Simulation summary

Formula	Space group	System	Functional	Remark	Result	measured
half-Heusler MgCuSn	-	neutral copper vacancy (VCu), 24-atom cell	GGA-PBEsol	-	average outward breathing displacement of the defect's nearest neighbours -0.030 angstrom; maximum host-atom displacement 0.158 angstrom	-
Ti4Al2CN	No. 164	-	GGA-PBE	-	a-axis lattice constant 3.034 angstrom; length of lattice vector c 13.67 angstrom	-
Ga5PAs2Sb2	Imm2	Pb substituting for Ga (next to 1 As and 3 Sb), 20% Pb	GGA-PBEsol	-	computed ε(lowest unoccupied) − ε(highest occupied) 0.000 eV	-
CoCu2	I4/mmm	(001) surface, 16.8 Å film	GGA-PBE	-	density of states within about 0.2 eV of the Fermi energy 0.862 states/eV per atom; electron spin polarization in an energy window around EF -62.09 %; maximum atom-resolved spin moment 1.668 Bohr magnetons	-
TiNbAlC	No. 187	nitrogen substituting for carbon (NC), 12.5% N	GGA-PBE	-	density of states within about 0.4 eV of the Fermi energy 0.374 states/eV per atom	-
Hf3ZrN4Cl4	No. 8	2D sheet, 2 layers	PBE+D3(BJ)	-	electron affinity χ 4.42 eV	-
monoclinic cobalt monogermanide(100) surface	-	5.7 Å film	GGA-PBEsol	-	E_vac − EF 4.54 eV	-
Bi2Sb4Te9	No. 12	2D sheet, 2 layers	PET-OMat-S+D3(BJ) (machine-learned potential)	-	energy of cleavage 0.39 J/m²	-
ordered Si0.5Ge2.5N4	No. 6	-	r²SCAN	-	a-axis lattice constant 7.966 angstrom; b 3.052 angstrom; length of lattice vector c 7.981 angstrom	-
TiRuO4	No. 65	-	GGA-PBE	-	a-axis lattice constant 6.547 angstrom; b 6.662 angstrom; length of lattice vector c 2.968 angstrom; theoretical density 5.463 g/cm3; average nearest-neighbour interatomic distance 1.971 angstrom; closest atom–atom distance 1.955 angstrom	-
monoclinic zirconium oxide	-	neutral lithium at an interstitial site (Li_{i}), 24-atom cell, Zr-rich	GGA-PBEsol	doubtful: it includes the strain energy of another functional's geometry	defect formation energy 0.66 eV	-
HfVO4	-	slab model of the (110) surface, about 7 Å thick ({100} on the underlying tetragonal axes)	r²SCAN	-	maximum atom-resolved spin moment 1.299 Bohr magnetons	-
NbWMo(010) surface	No. 42	6.8 Å film	r²SCAN	-	average nearest-neighbour interatomic distance 2.725 angstrom; film thickness t from the outermost nuclear positions 4.665 angstrom; closest atom–atom distance 2.686 angstrom	-
wurtzite cadmium(II) sulfide(11-20) surface	-	8.4 Å film	HSE06@PBE	-	computed E_gap 2.69 eV	bulk CdS (P63mc): band gap 2.4 eV (295 K)
SrFe2P4O14	P-1	-	GGA-PBE	not the ground state	maximum atom-resolved spin moment 3.835 Bohr magnetons	-
TiW2(100) surface	No. 69	6.3 Å film	GGA-PBEsol	-	E_vac − EF 3.97 eV	-